Simulation summary

- tetragonal NiCoFe (110) surface (P4/mmm, no. 123), slab thickness = 6.9 Å: optPBE-vdW calculated band gap 0.0 eV
- monoclinic PtIrSnO₆ (Cm, no. 8): HSE06+D3(BJ) (remark: doubtful: a missing or small moment may come from starting with too little spin, or none) calculated band gap 0.0 eV
- tetragonal OsCs₂O₂Cl₄ (I4/mmm, no. 139): HISS calculated band gap 4.2 eV
- BiNa₂Fr, (010)-oriented film, thickness: approx. 8 Å, indexing: ordered cell: GGA-PBEsol calculated band gap 0.2 eV
- orthorhombic PbS₂ (010) surface (Pnnm, no. 58), slab thickness = 10.5 Å: GGA-PBEsol calculated band gap 0.6 eV
- orthorhombic ZnHgS₂ (010) surface (Pna2₁, no. 33), slab thickness = 11.9 Å: LDA calculated band gap 1.2 eV
- triclinic SiSbTe₂S (P1, no. 1): HSE06+D3(BJ) calculated band gap 1.0 eV
- monoclinic Ag₂ZnMg₃F₁₀ (Cm, no. 8): HSE calculated band gap 4.1 eV
- tetragonal Ti₄Ba₄P₇N (I4̄2m, no. 121): HSE calculated band gap 0.0 eV
- monoclinic Y₆C₂N (010) surface (C2/m, no. 12), slab thickness = 5.3 Å: HSE calculated band gap 0.0 eV
- rhombohedral TlCaTeI (R3m, no. 160): r²SCAN+rVV10 calculated band gap 2.3 eV
- SnAg₅Au₆, (010)-oriented film, film thickness ca. 9 Å, Miller–Bravais indices {11-20} in the underlying hexagonal lattice: HSE12 calculated band gap 0.0 eV